Computed values

We ran binary-encounter-Bethe (BEB) theory on G0W0 levels//ωB97X-D3(BJ) on gaseous SnH2(NCMe) (name: (acetonitrile)dihydridotin) (remark: not checked against measurements) and found that its 50 eV total electron ionisation (EI) cross-section is 12.3 Å², its 70 eV total electron ionisation (EI) cross-section is 12.4 Å², its 100 eV total electron ionisation (EI) cross-section is 11.5 Å², its 200 eV total electron ionisation (EI) cross-section is 8.68 Å², its 500 eV total electron ionisation (EI) cross-section is 4.91 Å² and its 1000 eV total electron ionisation (EI) cross-section is 2.93 Å².

When gaseous Cr(CO)4(CNMe) (name: tetracarbonyl(methyl isocyanide)chromium) is calculated with binary-encounter-Bethe (BEB) theory on Hartree-Fock orbitals with an ωB97M-V threshold (remark: not checked against measurements; its ionization threshold is unsure), the 50 eV total electron ionisation (EI) cross-section is 18.0 Å², the 70 eV total electron ionisation (EI) cross-section is 20.1 Å², the 100 eV total electron ionisation (EI) cross-section is 20.6 Å², the 200 eV total electron ionisation (EI) cross-section is 17.7 Å², the 500 eV total electron ionisation (EI) cross-section is 11.1 Å² and the 1000 eV total electron ionisation (EI) cross-section is 6.88 Å².

We ran binary-encounter-Bethe (BEB) theory on G0W0 levels//ωB97X-D3(BJ) on gaseous SiBr (name: bromosilylidyne radical) (remark: not checked against measurements) and found that its 50 eV total electron ionisation (EI) cross-section is 8.51 Å², its 70 eV total electron ionisation (EI) cross-section is 8.31 Å², its 100 eV total electron ionisation (EI) cross-section is 7.54 Å², its 200 eV total electron ionisation (EI) cross-section is 5.42 Å², its 500 eV total electron ionisation (EI) cross-section is 2.95 Å² and its 1000 eV total electron ionisation (EI) cross-section is 1.73 Å².

When gaseous Sc(OMe)2 (name: dimethoxoscandium) is calculated with binary-encounter-Bethe (BEB) theory on G0W0 levels//ωB97X-D3(BJ) (remark: not checked against measurements), the 50 eV total electron ionisation (EI) cross-section is 13.7 Å², the 70 eV total electron ionisation (EI) cross-section is 14.5 Å², the 100 eV total electron ionisation (EI) cross-section is 14.2 Å², the 200 eV total electron ionisation (EI) cross-section is 11.5 Å², the 500 eV total electron ionisation (EI) cross-section is 6.86 Å² and the 1000 eV total electron ionisation (EI) cross-section is 4.19 Å².

When gaseous Mn(O2CH) (name: (formato)manganese) is calculated with binary-encounter-Bethe (BEB) theory on G0W0 levels//ωB97X-D3(BJ) (remark: not checked against measurements), the 50 eV total electron ionisation (EI) cross-section is 8.05 Å², the 70 eV total electron ionisation (EI) cross-section is 8.75 Å², the 100 eV total electron ionisation (EI) cross-section is 8.87 Å², the 200 eV total electron ionisation (EI) cross-section is 7.63 Å², the 500 eV total electron ionisation (EI) cross-section is 4.86 Å² and the 1000 eV total electron ionisation (EI) cross-section is 3.06 Å².

We ran binary-encounter-Bethe (BEB) theory on G0W0 levels//ωB97X-D3(BJ) on gaseous TiH2 (name: titanium dihydride) (remark: not checked against measurements) and found that its 50 eV total electron ionisation (EI) cross-section is 5.76 Å², its 70 eV total electron ionisation (EI) cross-section is 5.80 Å², its 100 eV total electron ionisation (EI) cross-section is 5.51 Å², its 200 eV total electron ionisation (EI) cross-section is 4.30 Å², its 500 eV total electron ionisation (EI) cross-section is 2.52 Å² and its 1000 eV total electron ionisation (EI) cross-section is 1.53 Å².

We ran binary-encounter-Bethe (BEB) theory on G0W0 levels//ωB97X-D3(BJ) on gaseous Rh(NH2)2 (name: diamidorhodium) (remark: not checked against measurements) and found that its 50 eV total electron ionisation (EI) cross-section is 12.7 Å², its 70 eV total electron ionisation (EI) cross-section is 13.3 Å², its 100 eV total electron ionisation (EI) cross-section is 13.0 Å², its 200 eV total electron ionisation (EI) cross-section is 10.6 Å², its 500 eV total electron ionisation (EI) cross-section is 6.32 Å² and its 1000 eV total electron ionisation (EI) cross-section is 3.86 Å².

When gaseous HfBr(NMe2) (name: bromo(dimethylamido)hafnium) is calculated with binary-encounter-Bethe (BEB) theory on G0W0 levels//ωB97X-D3(BJ) (remark: not checked against measurements; the spin-orbit correction may lower a closed shell slightly too much), the 50 eV total electron ionisation (EI) cross-section is 18.4 Å², the 70 eV total electron ionisation (EI) cross-section is 18.7 Å², the 100 eV total electron ionisation (EI) cross-section is 17.6 Å², the 200 eV total electron ionisation (EI) cross-section is 13.4 Å², the 500 eV total electron ionisation (EI) cross-section is 7.67 Å² and the 1000 eV total electron ionisation (EI) cross-section is 4.60 Å².

When gaseous SnMe(NMe2)2 (name: bis(dimethylamido)(methyl)tin) is calculated with binary-encounter-Bethe (BEB) theory on G0W0 levels//ωB97X-D3(BJ) (remark: not checked against measurements), the 50 eV total electron ionisation (EI) cross-section is 24.7 Å², the 70 eV total electron ionisation (EI) cross-section is 25.7 Å², the 100 eV total electron ionisation (EI) cross-section is 24.6 Å², the 200 eV total electron ionisation (EI) cross-section is 19.1 Å², the 500 eV total electron ionisation (EI) cross-section is 11.0 Å² and the 1000 eV total electron ionisation (EI) cross-section is 6.60 Å².

When gaseous ReO(OH) (name: hydroxooxorhenium) is calculated with binary-encounter-Bethe (BEB) theory on G0W0 levels//ωB97X-D3(BJ) (remark: not checked against measurements), the 50 eV total electron ionisation (EI) cross-section is 8.73 Å², the 70 eV total electron ionisation (EI) cross-section is 9.27 Å², the 100 eV total electron ionisation (EI) cross-section is 9.16 Å², the 200 eV total electron ionisation (EI) cross-section is 7.54 Å², the 500 eV total electron ionisation (EI) cross-section is 4.59 Å² and the 1000 eV total electron ionisation (EI) cross-section is 2.83 Å².

We ran binary-encounter-Bethe (BEB) theory on G0W0 levels//ωB97X-D3(BJ) on gaseous SeMePh (name: methyl(phenyl)selenium) (remark: not checked against measurements) and found that its 50 eV total electron ionisation (EI) cross-section is 21.2 Å², its 70 eV total electron ionisation (EI) cross-section is 21.9 Å², its 100 eV total electron ionisation (EI) cross-section is 20.9 Å², its 200 eV total electron ionisation (EI) cross-section is 16.1 Å², its 500 eV total electron ionisation (EI) cross-section is 9.27 Å² and its 1000 eV total electron ionisation (EI) cross-section is 5.57 Å².

When gaseous HfClBr (name: bromochlorohafnium) is calculated with binary-encounter-Bethe (BEB) theory on G0W0 levels//ωB97X-D3(BJ) (remark: not checked against measurements; spin-contaminated), the 50 eV total electron ionisation (EI) cross-section is 12.9 Å², the 70 eV total electron ionisation (EI) cross-section is 12.9 Å², the 100 eV total electron ionisation (EI) cross-section is 12.0 Å², the 200 eV total electron ionisation (EI) cross-section is 9.03 Å², the 500 eV total electron ionisation (EI) cross-section is 5.08 Å² and the 1000 eV total electron ionisation (EI) cross-section is 3.03 Å².

When gaseous P(NEt2)2(OH) (name: bis(diethylamino)(hydroxy)phosphine) is calculated with binary-encounter-Bethe (BEB) theory on G0W0 levels//ωB97X-D3(BJ) (remark: not checked against measurements), the 50 eV total electron ionisation (EI) cross-section is 32.8 Å², the 70 eV total electron ionisation (EI) cross-section is 34.6 Å², the 100 eV total electron ionisation (EI) cross-section is 33.6 Å², the 200 eV total electron ionisation (EI) cross-section is 26.6 Å², the 500 eV total electron ionisation (EI) cross-section is 15.5 Å² and the 1000 eV total electron ionisation (EI) cross-section is 9.40 Å².